compound	symmetry	system	functional	remark	result
tetragonal BaCuGa3	I4mm, no. 107	-	DFT (r2SCAN)	-	DOS within ~0.2 eV of EF 0.389 states/eV per atom
rhombohedral Pd4Tl3	R-3, no. 148	-	DFT (PBEsol)	without LO-TO splitting	highest phonon wavenumber at q = 0 (without LO–TO splitting) 189 cm-1
triclinic C4H12Sb10S8	P-1, no. 2	at 2 GPa	r2SCAN+rVV10	-	computed band-gap energy 0.69 eV
C6H12P2O8	P-1	-	rVV10	-	computed min. direct gap 2.141 eV
SnGeSSe3	P3m1	-	BEEF-vdW	-	E_form -0.21 eV atom⁻¹
monoclinic LaYbH2O4	Pm, no. 6	-	r2SCAN+rVV10	-	volume per atom 11.6 Å^3/atom
W3S2Se4	P3m1	-	r2SCAN+D3(BJ)	-	direction-averaged hole mass mh (harmonic mean) 0.844 m_0
cubic TiTaFeRh	F-43m, no. 216	-	DFT (r2SCAN)	-	volume per atom 14.8 Å^3/atom
trigonal Sr3Ta2TiO9	P-3m1, no. 164	-2.4% [11-20] uniaxial strain, lateral dimensions fixed	SevenNet-l3i5 (machine-learned potential)	-	strain energy 6.243 meV/atom; longitudinal stress in uniaxial tension (+) or compression (−) -6.517 GPa
tetragonal Fe3Al	I4/mmm, no. 139	(001) plane strained biaxially by -1%	DFT (PBEsol)	-	strain component in the direction normal to (001) 1.667 %
orthorhombic ZnP2	Pna21, no. 33	-	LAK	-	effective mass of electrons 0.51 m_0
rhombohedral CS14	R-3m, no. 166	-	PET-OMat-S+D3(BJ) (machine-learned potential)	-	frequency of the lowest Γ-point optical mode (negative values denote imaginary frequencies) -45.46 cm-1